Computed values

| Crystal | Symmetry | Case | Method | Remark | Result |
|---|---|---|---|---|---|
| NpO2(IO3) | Pna21 | - | r²SCAN and HSE06 | signs depend on the cell's orientation | e15 component of the piezoelectric stress tensor -0.47 C/m2; e24 component of the piezoelectric stress tensor -0.38 C/m2; e31 component of the piezoelectric stress tensor -0.53 C/m2; e32 component of the piezoelectric stress tensor -0.27 C/m2; e33 component of the piezoelectric stress tensor -0.81 C/m2 |
| Ba3GeO5 | P-43m | mobile electrons | HSE06 + spin-orbit coupling | - | thermoelectric power at 900 K and a carrier density of 1e+18 cm⁻³ -521 uV/K; thermoelectric power at 900 K and a carrier density of 1e+19 cm⁻³ -325 uV/K; thermoelectric power at 900 K and a carrier density of 1e+20 cm⁻³ -145 uV/K |
| TbNiGa2 | Cmcm | - | r²SCAN | - | RMS atomic displacement (Ga, a axis, 298 K) 0.083 Å; root mean square displacement (RMSD) of Ga along the crystallographic b axis at 298 K 0.100 Å; rms vibrational amplitude of gallium in the c direction at 298 K 0.074 Å |
| K4I2O9 | P63/mmc | - | r²SCAN | has imaginary modes; without LO-TO splitting | highest phonon wavenumber at q = 0 (without LO–TO splitting) 823 cm⁻¹ |
| MgGaAlTe4 | I-4 | - | r²SCAN+rVV10 | - | volume 32 Å³/atom |
| CuTaO3 | R-3 | holes | r²SCAN + spin-orbit coupling | The undoped crystal's own electrons and holes change the coefficient by 10 μV/K or more up to 10¹⁸ per cm³ at 900 K, and the second set's often at heavier doping and lower temperature too. Those values hang on the gap, and on giving electrons and holes the same relaxation time. r2SCAN usually makes a gap too narrow. HSE06 gives these bands a gap of 2.93 eV; The holes are so heavy that they may hop rather than move in bands, which the calculation assumes | thermoelectric power at 600 K and a carrier density of 1e+18 cm⁻³ 904 uV/K; thermoelectric power at 600 K and a carrier density of 1e+19 cm⁻³ 706 uV/K; thermoelectric power at 600 K and a carrier density of 1e+20 cm⁻³ 508 uV/K; thermoelectric power at 600 K and a carrier density of 1e+21 cm⁻³ 309 uV/K |
| Bi4In2S9 | P-3c1 | - | r²SCAN + spin-orbit coupling | The undoped crystal's own electrons and holes change the coefficient by 10 μV/K or more up to 10¹⁸ per cm³ at 600 K and up to 10¹⁹ at 900 K, and the second set's often at heavier doping and lower temperature too. Those values hang on the gap, and on giving electrons and holes the same relaxation time. r2SCAN usually makes a gap too narrow. HSE06 gives these bands a gap of 0.86 eV | Seebeck coefficient Sa of the undoped material at 300 K -647 uV/K; Seebeck coefficient Sa of the undoped material at 600 K -330 uV/K; Seebeck coefficient Sa of the undoped material at 900 K -224 uV/K |
| IrGeP | Pmn21 | 300 K | r²SCAN | - | lattice contribution to the thermal conductivity 27 W/mK; monoisotopic lattice thermal conductivity 29 W/mK; κL at 100 nm grain size 14 W/mK; thermal diffusivity due to phonons 12 mm²/s; ρc_v 2.30 MJ/(m³ K); heat-capacity-weighted mean anharmonic linewidth relative to frequency (%) 0.51 |